Simulation summary

Calculations on the reaction O-WF5* + MeNH2 → O-WF4(NHMe)* + HF (co-reactant's ligand exchange; following O-H* + WF6 → O-WF5* + HF; the grafted W is bonded to one O of the surface) on α-cristobalite SiO2(101) surface with 4.9 single silanol groups/nm² (1.63 nm² supercell) with HSE06-D3(BJ)//r2SCAN+rVV10 yield a calculated gap of the thin slab with its surface states (before the step) of 4.51 eV, a highest occupied level of the slab (before the step, relative to vacuum) of -9.41 eV, a lowest unoccupied level of the slab (before the step, relative to vacuum) of -4.90 eV, a calculated gap of the thin slab with its surface states (after the step, with any gaseous product gone) of 4.21 eV, a highest occupied level of the slab (after the step, with any gaseous product gone, relative to vacuum) of -8.47 eV and a lowest unoccupied level of the slab (after the step, with any gaseous product gone, relative to vacuum) of -4.25 eV.
Calculations on the etch step (*Ge)(*Si)(*SiH)GeH + F2(g) → (*Si)(*SiH)GeHF + *GeF (F2 breaking the Ge-Ge back bond) on Si0.5Ge0.5(100)-2×1 with one H saturating the dangling bond of each dimer atom (Ge centre, starting bond lengths Ge–H 1.54 Å, Ge–Si 2.40 Å, Ge–Si 2.46 Å, Ge–Ge 2.44 Å, 2.44 Å bond cleaved, surface area per cell 1.22 nm²) with HSE06-D3(BJ)//r2SCAN+rVV10 (remark: its k-points omit Γ, so the gap may be too wide; one random arrangement of the alloy) yield a calculated gap of the thin slab with its surface states (before the step) of 2.07 eV, a highest occupied level of the slab (before the step, relative to vacuum) of -5.26 eV, a lowest unoccupied level of the slab (before the step, relative to vacuum) of -3.19 eV, a calculated gap of the thin slab with its surface states (after the step, with any gaseous product gone) of 2.19 eV, a highest occupied level of the slab (after the step, with any gaseous product gone, relative to vacuum) of -5.53 eV and a lowest unoccupied level of the slab (after the step, with any gaseous product gone, relative to vacuum) of -3.33 eV.
Calculations on the reaction GeH3SiH3(g) → GeH2SiH3* + H* (dissociative adsorption) at the two atoms of one dimer (bare Si and bare Si) on silicon (001)-2x1 passivated with hydrogen except at the sites involved (2.36 nm² supercell) with HSE06-D3(BJ)//r2SCAN+rVV10 (remark: its k-points omit Γ, so the gap may be too wide) yield a calculated gap of the thin slab with its surface states (before the step) of 1.56 eV, a highest occupied level of the slab (before the step, relative to vacuum) of -5.34 eV, a lowest unoccupied level of the slab (before the step, relative to vacuum) of -3.78 eV, a calculated gap of the thin slab with its surface states (at the transition state) of 1.80 eV and a calculated gap of the thin slab with its surface states (with the products adsorbed) of 2.40 eV.
Calculations on the reaction N-H* + Al(NMe2)3 → N-Al(NMe2)2* + HNMe2 (first ligand exchange) on β-Si3N4(0001) functionalized with 6.0 NH2 and 6.0 NH per square nanometer (1.50 nm² supercell) with r2SCAN+rVV10 yield a calculated gap of the thin slab with its surface states (before the step) of 3.70 eV, a calculated gap of the thin slab with its surface states (at the transition state) of 3.58 eV and a calculated gap of the thin slab with its surface states (after the step, with any gaseous product gone) of 3.67 eV.